First-principles data

scalar-relativistic MP2 gives the P + Ta system (two neutral atoms in free space) (zero of energy at infinitely separated atoms, lowest electronic state obtained) (remark: not checked against measurements; lacks spin-orbit coupling, which matters here; less sure, as one determinant describes the pair poorly) a potential energy of interaction with the atoms 1.1 Å apart of 75.70 eV and a potential energy of interaction with the atoms 1.2 Å apart of 47.94 eV.
r2SCAN-D4//ωB97X-D3(BJ) predicts that the gas-phase dissociative ionization e⁻ + BCl2(OiPr) → BCl(OiPr)⁺ + Cl + 2 e⁻ (remark: not checked against measurements) has an Eth (thermochemical, 0 K) of 11.41 eV.
RPBE//rev-vdW-DF2 predicts that the RuCl2(CO)3* → RuCl2(CO)2* + CO* step on ruthenium/silicon-terminated CsCl-type RuSi(110) has an Ea from the adsorbed reactant of 0.35 eV and a transition-state energy relative to the gas-phase reactant of -0.83 eV.
rev-vdW-DF2 gives further H atom added to Mo(110) with an existing H coverage of 4.6 atoms nm⁻² (supercell area of 1.75 nm²) (remark: this method missed its lab check on clean surfaces) a formation energy E_f with respect to gaseous H2 of -0.74 eV.
RPBE + transition-state theory with r2SCAN vibrations gives Al3Pt2 (P-3m1, #164) (exactly stoichiometric) (remark: the same calculation in r2SCAN missed its lab check on diffusion in compounds; a lower path may exist) an Ea of Al net-transport diffusivity (not tracer) at 300 °C, ∥ c of 1.91 eV, a log₁₀ of the c-axis Al diffusivity for net mass transport (not the tracer diffusivity) in cm²/s at 100 °C of -27.3, a log₁₀ of the c-axis Al diffusivity for net mass transport (not the tracer diffusivity) in cm²/s at 300 °C of -18.4 and a log₁₀ of the c-axis Al diffusivity for net mass transport (not the tracer diffusivity) in cm²/s at 400 °C of -15.9.
ωB97M-V/SMD//B3LYP-D4 with no outer waters gives aqueous [IrCl(H2O)5]³⁺ (octahedral, doublet) an iridium–chlorine Wiberg bond order (WBO) of 0.91, a smallest Wiberg bond order among the Ir–OH2 bonds of 0.37 and a max Wiberg BO for Ir–aqua bonds of 0.47.
DFT-PBEsol gives a coherent rutile TiO2/ZrO2 multilayer with periodic (001) stacking (3 and 1 cation planes in turn, stress-free, space group Imma, the ideal rutile cell's axes a ≤ b, single domain at 0 K and fixed strain) (remark: the same calculation in r2SCAN+rVV10 missed its lab check; undoped rutile TiO2 comes out much too soft) a smallest principal component of the static permittivity tensor of 35.8, a second-largest eigenvalue of the total (electronic + ionic) dielectric tensor of 102 and a largest principal static dielectric constant of 307.
rev-vdW-DF2//r2SCAN+rVV10 predicts that the reaction O-H* + SiHCl3 → O-SiCl3* + H2 (first ligand exchange) on low-cristobalite SiO2(101) carrying 4.9 single (Q³) SiOH groups per 100 Å² (cell area 1.63 nm²) (remark: not checked against measurements) has an E_ads before reaction (negative = bound) of -0.40 eV, an E_rxn (non-interacting reactants to non-interacting products) of -1.17 eV, a reaction energy from isolated reactants to adsorbed products (before desorption) of -1.22 eV and an energy required to desorb the gaseous product of 0.05 eV.
rev-vdW-DF2//r2SCAN+rVV10 gives the etch step *ReF3 + *F → ReF4(g) (the Re is an adatom, and takes F from the terrace) on Re(0001) whose terrace holds 3.8 F atoms per nm² (1.05 nm² supercell) (remark: not checked against measurements; the open-shell product is less sure; the path was followed in a higher electronic state) an energy change on desorption of the gaseous product of 3.73 eV.
r2SCAN ΔSCF on r2SCAN+rVV10 geometries predicts that a C atom (in C3H7Cl2Si; bonded to 2 H and 2 C) of reacted Si(nPr)Cl3 (split into C3H7Cl2Si (on Hf and O) and Cl (on Hf)) on (-111)-oriented monoclinic HfO2 after surface hydroxylation (2.3 × 10¹⁴ terminal and 2.3 × 10¹⁴ bridging OH groups/cm²) (adsorbate coverage of 0.76 per nm²) (remark: not checked against measurements; other products may be lower) has a core-level C 1s binding-energy shift (relative to C bonded to 2 H and 2 C in gaseous Si(nPr)Cl3) of -1.49 eV, an initial-state part of the C 1s shift (relative to C bonded to 2 H and 2 C in gaseous Si(nPr)Cl3) of -0.52 eV and a final-state (screening) part of the C 1s shift (relative to C bonded to 2 H and 2 C in gaseous Si(nPr)Cl3) of -0.97 eV.
RPBE//rev-vdW-DF2 gives a (111) slab of Al2Pt (Fm-3m, #225) (outer planes as cut: Al/Pt/Al/Al at depths of 0.0/0.9/1.7/3.4 Å) (remark: not checked against measurements) a vacuum work function of 4.01 eV.
rev-vdW-DF2 predicts that adsorbed CH3I on Al-terminated Al3Ta(110) (remark: this method missed its lab check) has a ΔE_ads (negative for stable adsorption) of -0.47 eV and a formation energy E_f with respect to gaseous CH4, HI and H2 of 0.19 eV.
RPBE//r2SCAN+rVV10 predicts that the etch step (*Si)GeCl3 + H(g) → *Si• + GeHCl3(g) (H• breaking the last Ge-Si back bond, from the Ge side) on Si(111), with one H on each top Si atom (1.15 nm² cell) (remark: not checked against measurements) has a reactant adsorption energy before reaction (negative means binding) of 0.06 eV and an energy of the separated products relative to the separated reactants of -1.22 eV.
DFT-r2SCAN predicts that Zr_i in ZrSi2 (Cmcm, #63) (remark: not checked against measurements) has an E_f,eff (300 °C, stoichiometric composition) of 6.26 eV and an Eb for Zr on Si's site and Si interstitial (positive if bound) of 0.63 eV.
r2SCAN molecular dynamics predicts that one impact of a neutral 5 eV H atom on adsorbate-free Cu(111) (arriving at 90° to the surface plane, directed at a point 0.1 Å from the highest copper atom, line of approach 0.10 Å from top Cu and 1.36 Å from Cu 2.1 Å down from the top, target at 0 K, depths beneath the host's outermost atom, negative toward the vacuum) (remark: one trajectory, not a mean; leaves out the loss to the electrons, which may be larger) has a depth of the impinging particle after 0.3 fs of simulation time of -2.81 Å, a depth of the impinging particle after 2.2 fs of simulation time of -2.18 Å, a depth of the impinging particle after 4 fs of simulation time of -1.54 Å, a depth of the impinging particle after 6.2 fs of simulation time of -0.90 Å, a depth of the impinging particle after 6.5 fs of simulation time of -0.90 Å and a depth of the impinging particle after 8.5 fs of simulation time of -1.44 Å.
r2SCAN+rVV10 gives atomic O adsorbed on fluorinated α-Al2O3(1-102), with 8.2 terminal F and 8.2 bridging F per nm² (coverage 0.82 per nm²) (remark: not checked against measurements; the gap nearly closes, so it's sensitive to the cell and method; the surface is metastable, as it has a lower form; a bond of the surface opens) a binding energy to the surface (negative if bound) of -0.71 eV and an adsorption energy with respect to 1/2 O2(g) of 2.12 eV.
r2SCAN+rVV10 gives trimethyl(pyrrolidino)silane adsorbed on bare TiN(100) (coverage 0.86 per nm², intact) (remark: this method missed its lab check) a binding energy to the surface (negative if bound) of -1.21 eV.
harmonic transition-state theory on rev-vdW-DF2 predicts that the elementary step CH3C(C)CH* + O* → CH2C(C)CH* + OH* on Ru(10-15) (remark: this method missed its lab check on barriers) has a lg(kf/s⁻¹) at 200 °C, site-normalised, unit coverages of -2.0, a lg(kf/s⁻¹) at 300 °C, site-normalised, unit coverages of 0.5, a lg(kf/s⁻¹) at 400 °C, site-normalised, unit coverages of 2.3 and a log10 of the site-normalized backward rate constant in s⁻¹ at unit coverages, 300 °C of 6.2.
optB88-vdW//rev-vdW-DF2 gives the reaction Ir(C2H5)(CO)3* + H* → Ir(CO)3* + C2H6* on Al/Ir-terminated IrAl(110) (remark: this method puts whole depositions too far uphill) a ΔrE for separately adsorbed species of -0.12 eV.
DFT-r2SCAN gives a Zn atom (neighbours O at 1.91, 1.96 and 1.96 Å; nearest metal Ga at 2.61 Å; 4.74 Å from the defect) at an O vacancy holding one H (charge 0; as H on metal; the missing O was bonded to 1 In, 1 Ga and 2 Zn; nearest metals Zn at 1.7 Å, Zn at 1.9 Å, Ga at 2.2 Å, In at 2.4 Å and Ga at 3.5 Å) in a-In–Ga–Zn–O with cation ratio In:Ga:Zn = 1:4:1 (remark: not checked against measurements; a learned potential made the glass; the isotropic part lacks core polarization; this form is never the stable one in HSE06) an isotropic ⁶⁷Zn hyperfine coupling constant of 178 MHz, a principal value of A(⁶⁷Zn) with the smallest magnitude of 165 MHz, a ⁶⁷Zn HFC tensor principal value of intermediate magnitude of 167 MHz and a largest-magnitude principal value of the ⁶⁷Zn hyperfine tensor of 201 MHz.
CCSD(T)//ωB97X-D3(BJ) gives dissociative electron attachment to gas-phase CHFClI yielding F⁻ and CHClI (remark: not checked against measurements) an Eth (thermochemical, 0 K) of 1.16 eV.
r2SCAN+rVV10 gives wurtzite-structure AlN with 16.7% of its cation sites occupied by In ((0001) film, εxx = εyy = 0%, single SQS cell (Al40In8N48), single ferroelectric domain) a clamped-ion contribution to the piezoelectric constant e33 of -0.52 C/m2, an e33 (internal-strain contribution) of 1.89 C/m2 and a clamped-ion elastic constant C33 of 450 GPa.
r2SCAN+rVV10 predicts that wurtzite-structure Ga0.75Sc0.25N with 12.5% of its cation sites occupied by La (zero pressure, single Ga30Sc12La6N48 SQS realization, uniform (no nucleation or domain walls) switching through the layered hexagonal structure) (remark: not checked against measurements) has a ferroelectric switching barrier of 232.0 meV per formula unit, a ΔE between final and initial polarization states, E_final − E_initial, with dopants kept on their original sites of 6.3 meV per formula unit and a spontaneous polarization Ps (half the switched charge along c) of 108.5 μC cm⁻².
a collision-limit estimate on PBE0-D3(BJ) gives the gas-phase reaction CdF2 → CdF + F (remark: not checked against measurements) an upper-limit estimate of log10(k∞ / s⁻¹) at T = 200 °C of -28.8, an upper-limit estimate of log10(k∞ / s⁻¹) at T = 300 °C of -20.8 and an upper-limit estimate of log10(k∞ / s⁻¹) at T = 400 °C of -15.2.